Computed values

| Compound | System | Method | Remark | log10 of the desorption rate constant of the gaseous product in s⁻¹ at 250 °C | log10 of the reactive uptake coefficient at 250 °C |
|---|---|---|---|---|---|
| a-SiO2 with a surface OH coverage of 4.1 per nm² | reaction [CH3O3S]* + HfCl4 → Cl* + [CH3O3S]HfCl3 at a full inhibitor layer of methanesulfonic acid (bound by MeSO3H + OH* → CH3SO3* + H2O; 3.4 per nm²), 1.45 nm² cell, gas at 10 Pa | transition-state theory on r2SCAN+rVV10 | not checked against measurements; one patch of a glass that a learned potential made; the slab has a lower form; with estimated vibrations | 8.6 | -6.5 |